Compound; Space group; Theory; Formation energy per atom [eV atom⁻¹]
Y2Au4Ga3Al; P-4m2, tetragonal; r2SCAN; -0.70
erbium digermanate; P4_12_12, tetragonal; r2SCAN; -2.89
W2Ir3Zn; P4/mmm, tetragonal; r2SCAN; -0.32
Zr3Al5; I4/mmm; r2SCAN; -0.50
Ra2YbBiO6; Fm-3m; r2SCAN; -2.51
TlAgPuBr5; C2/c; r2SCAN+U; -1.33
Zr2MoGe6; C222, orthorhombic; r2SCAN; -0.36
Li2Ni(PO4)2; Cm, monoclinic; r2SCAN+U; -2.04
Sc2HfSb3; I4/mmm, tetragonal; r2SCAN+rVV10; -0.92
YTiIr2Al; I-4m2; r2SCAN; -0.97
Li3SrFeN3; R-3, rhombohedral; r2SCAN; -0.61
Au10In3; P6_3/m, hexagonal; r2SCAN; -0.13
La4YS5; I4/m, tetragonal; r2SCAN; -2.39
Sr2Zn3In4Sn; P-4m2, tetragonal; r2SCAN; -0.37
Sr3PoSe2; P-3m1, trigonal; r2SCAN+rVV10; -2.15
Cu2Br13; P-1, triclinic; r2SCAN+rVV10; -0.10
Li2SrRu2O7; I4/mmm; r2SCAN; -1.78
Cs2InBi2; C2/m; r2SCAN+rVV10; -0.45
Na5SrNbP4; Cc, monoclinic; r2SCAN; -0.77
elpasolite cesium lithium yttrium bromide; -; r2SCAN+rVV10; -2.10
NbRuGe; Pnma; r2SCAN; -0.46
MgCoNiIn; F-43m, cubic; r2SCAN; -0.06
Zr5Sn3Ge; P6_3/mcm, hexagonal; r2SCAN; -0.78
Ac4TiO4Se4; C2/m; r2SCAN; -2.97